DFT results

With PBEsol+SOC, we obtain for Mn2FeSn (P4/mmm) a mean density of states in a window of roughly ±0.2 eV centred on E_F of 0.816 states/eV per atom, a largest local spin magnetic moment μ_spin of 2.180 Bohr magnetons and a maximum on-site orbital magnetic moment (absolute value) of 0.054 Bohr magnetons.

Calculations on TiS (P63/mmc) with DFT (r2SCAN) yield a mean density of states in a window of roughly ±0.2 eV centred on E_F of 0.630 states/eV per atom, a ⟨v_F⟩ of 2.686 10⁵ m/s, a G_Hill of 90.73 GPa, a modulus of elasticity (Hill average) of 225.2 GPa, an elastic constant C11 of 202.2 GPa and an elastic constant C12 of 100.0 GPa.

Calculations on cubic Co4NbRu (F-43m, No. 216) with DFT (PBEsol) yield a mean density of states in a window of roughly ±0.2 eV centred on E_F of 1.305 states/eV per atom, a spin polarisation in the vicinity of the Fermi level of -42.53 % and a largest local spin magnetic moment μ_spin of 1.416 Bohr magnetons.

Calculations on tetragonal Cd3Se4Sn (I4/mmm, No. 139) with DFT (PBEsol) yield a mean density of states in a window of roughly ±0.2 eV centred on E_F of 0.181 states/eV per atom.

Calculations on tetragonal PdPtSi2 (P4mm, No. 99) (uniaxial strain ∥ [100]: +0.5%) with DFT (PBEsol) yield a mean density of states in a window of roughly ±0.2 eV centred on E_F of 0.188 states/eV per atom, a ⟨v_F⟩ of 7.377 10⁵ m/s, an elastic strain energy of 0.122 meV atom⁻¹ and a uniaxial tensile stress (negative in compression) of 0.524 GPa.

With r2SCAN+rVV10, we obtain for CoAu5 (P4/mmm) (+0.75% biaxial strain in the (001) plane) a mean density of states in a window of roughly ±0.2 eV centred on E_F of 0.355 states/eV per atom, a spin polarisation in the vicinity of the Fermi level of -29.29 %, a largest local spin magnetic moment μ_spin of 2.114 Bohr magnetons, an elastic strain energy of 0.791 meV atom⁻¹ and a mean biaxial stress (tension positive) of 1.118 GPa.

With rMS-RPBEl, we obtain for orthorhombic Al3NbRu4 (Cmmm, No. 65) (+0.8% (100) biaxial strain) a mean density of states in a window of roughly ±0.2 eV centred on E_F of 0.447 states/eV per atom.

Calculations on orthorhombic AlAu5NiRu (Pmm2, No. 25) with SG4 yield a mean density of states in a window of roughly ±0.2 eV centred on E_F of 0.864 states/eV per atom.

Calculations on tetragonal Ge4Ni3Sr2Zn (P-4m2, No. 115) (fixed Sr2Pt3ZnGe4 cell) with HSE12 yield a mean density of states in a window of roughly ±0.2 eV centred on E_F of 0.308 states/eV per atom.

With hybrid DFT (HSE06), we obtain for hexagonal SZr2 (P63/mmc, No. 194) (pressurized to 2.5 GPa) a mean density of states in a window of roughly ±0.2 eV centred on E_F of 0.300 states/eV per atom.

With HISS, we obtain for tetragonal Ni2Pd2Pt3 (I4mm, No. 107) (fixed Co2Pt3Ni2 cell) a mean density of states in a window of roughly ±0.2 eV centred on E_F of 0.471 states/eV per atom, a spin polarisation in the vicinity of the Fermi level of -53.80 % and a largest local spin magnetic moment μ_spin of 0.999 Bohr magnetons.

Calculations on tetragonal AlMg2Ti (P4/mmm, No. 123) with SG4 yield a mean density of states in a window of roughly ±0.2 eV centred on E_F of 0.583 states/eV per atom, a ⟨v_F⟩ of 3.752 10⁵ m/s, a G_Hill of 47.12 GPa, a modulus of elasticity (Hill average) of 116.2 GPa, an elastic constant C11 of 105.0 GPa and an elastic constant C12 of 71.99 GPa.

With AM05, we obtain for cubic Ta3Zr (Fm-3m, No. 225) a mean density of states in a window of roughly ±0.2 eV centred on E_F of 1.532 states/eV per atom and a ⟨v_F⟩ of 4.795 10⁵ m/s.

Calculations on rhombohedral CaCrH6 (R-3, No. 148) with DFT (r2SCAN) yield a mean density of states in a window of roughly ±0.2 eV centred on E_F of 0.131 states/eV per atom and a spin polarisation in the vicinity of the Fermi level of 8.32 %.

With DFT (LDA), we obtain for tetragonal Cd4Fe3Ru (P4/mmm, No. 123) a mean density of states in a window of roughly ±0.2 eV centred on E_F of 0.914 states/eV per atom, a spin polarisation in the vicinity of the Fermi level of -62.10 % and a largest local spin magnetic moment μ_spin of 2.475 Bohr magnetons.

With DFT (r2SCAN), we obtain for orthorhombic TaTi5 (Amm2, No. 38) a mean density of states in a window of roughly ±0.2 eV centred on E_F of 1.252 states/eV per atom.